First-principles data

Zr₂Sn (space group P6₃/mmc, No. 194), Mo on the Zr site (Mo_Zr) (11-fold site), 1 of 24 replaced by PBEsol => substitution energy E_sub 1.74 eV